Calculated properties

1. 4H-carborundum, Ag_Si, ground-state structure at each charge state q: hybrid DFT (HSE06) (remark: not checked against measurements) variation in defect formation energy with Fermi level at the top of the valence band, charge state +1, isotropic volume change of -1.5% 178 meV, variation in defect formation energy with Fermi level at the top of the valence band, charge state +1, isotropic volume change of +1.5% -175 meV, change in defect formation energy at -2% biaxial strain in the (001) plane for charge state +1, with the Fermi level at the VBM 418 meV, change in defect formation energy at +2% biaxial strain in the (001) plane for charge state +1, with the Fermi level at the VBM -299 meV, strain-induced shift in formation energy for the lowest-energy defect orientation, uniaxial stress along [100], -1% strain, q = +1, E_F = E_VBM 99 meV, strain-induced shift in formation energy for the lowest-energy defect orientation, uniaxial stress along [100], +1% strain, q = +1, E_F = E_VBM -81 meV
2. monoclinic hafnium(IV) oxide (space group P21/c, no. 14), Mo_i, ground-state structure at each charge state q: hybrid DFT (HSE06) (remark: the spin is unsure; not checked against measurements) formation energy relative to the unstrained crystal at -1.5% hydrostatic volume strain, defect charge 0 301 meV, formation energy relative to the unstrained crystal at +1.5% hydrostatic volume strain, defect charge 0 -270 meV, E_form(ε_biax = -2%) − E_form(ε_biax = 0), (001) plane, q = 0 123 meV, E_form(ε_biax = +2%) − E_form(ε_biax = 0), (001) plane, q = 0 -176 meV, change in defect formation energy at -1% strain under uniaxial stress along [100], charge state 0 81 meV, change in defect formation energy at +1% strain under uniaxial stress along [100], charge state 0 -73 meV